| Crystal | Case | Theory | Remark | Result |
|---|---|---|---|---|
| the reaction Ti(cyclo[CCHCHCHCH])* → Ti* + cyclo[CCHCHCHCH]* on Si-terminated C54-TiSi2(111) precovered with 2.2 Ti(Cp) per nm² | 1.82 nm² cell | optB88-vdW//rev-vdW-DF2 | the same calculation in rev-vdW-DF2 missed its lab check on clean surfaces' barriers; only an estimate, as no saddle converged | activation barrier from the adsorbed reactant 2.02 eV |
| the reaction Ru(chd)(CO)3* → Ru(cyclo[CH2CHCHCHCHCH])(CO)3* + H* on Ru(0001) precovered with 10.1 H per nm² | 1.59 nm² cell, chd: 1,3-cyclohexadiene | r²SCAN+rVV10//rev-vdW-DF2 | the same calculation in rev-vdW-DF2 missed its lab check on clean surfaces' barriers; the search may have missed a lower arrangement of the layer | activation barrier from the adsorbed reactant 0.89 eV; energy of the transition state relative to the gas-phase reactant -2.84 eV; energy of the transition state less that on the clean surface, both relative to the gas 1.03 eV |
| elementary step CH3C(O)CHC(CH2)O* + * → CH2C(O)CHC(CH2)O* + H* on Rh(111) | - | optB88-vdW//rev-vdW-DF2 | the same calculation in rev-vdW-DF2 missed its lab check | activation barrier from the adsorbed reactant 0.39 eV |
| the reaction SiFCH3* → CH3* + SiF* on Co/Si-terminated CoSi(100) | - | optB88-vdW//rev-vdW-DF2 | the same calculation in rev-vdW-DF2 missed its lab check | activation barrier from the adsorbed reactant 0.98 eV |
| C2H5(a) → CH3(a) + CH2(a), NiAl(110), Al/Ni termination | - | rev-vdW-DF2 | this method missed its lab check | activation barrier from the adsorbed reactant 1.40 eV |
| reaction Ti(N(CH3)2)3(NH2)(Cp)* → Ti(N(CH3)2)3(Cp)* + NH2* on N/Ti-terminated TiN(100) | - | RPBE//rev-vdW-DF2 | the top lies below the separated reactants or products | activation barrier from the adsorbed reactant -0.64 eV |
| the reaction Ta(HI)(NH)I2* → Ta(NH)I2* + HI* on N-terminated ε-TaN(10-11) | - | RPBE//rev-vdW-DF2 | only an estimate, as no saddle converged; the top lies below the separated reactants or products | activation barrier from the adsorbed reactant -0.24 eV |
| bond cleavage in CHC(CH)CH* yielding CHCCH* and CH* on a hexagonal MoSi2(10-11) surface terminated by Si atoms | - | rev-vdW-DF2 | this method missed its lab check; the surface itself rearranges | activation barrier from the adsorbed reactant 1.38 eV |